When triclinic MoCrGaTe₄ in #2 is calculated with r²SCAN+rVV10, the ΔE_f is -0.2 eV/atom. When rhombohedral Al₂Ga₂ZnAs₄S in #160 is calculated with HSE06, the ΔE_f is -0.6 eV/atom. When CsCl-type ReTi is calculated with r2SCAN, the ΔE_f is -0.4 eV/atom. When rhombohedral FeCaTe₂ in #166 is calculated with r2SCAN, the ΔE_f is -0.8 eV/atom. When KNaMo2O6 in P4/mmm is calculated with r²SCANh, the ΔE_f is -2.2 eV/atom. We ran r2SCAN on trigonal Nb₂FeCoTe₄ in #156 and found that its ΔE_f is -0.4 eV/atom. When monoclinic Cu₃Se₂O₆F₂ in #12 is calculated with r²SCAN+U+rVV10, the ΔE_f is -1.1 eV/atom. When trigonal Al₅C₃ in #157 (no spin) is calculated with r²SCAN+rVV10, the ΔE_f is 0.0 eV/atom.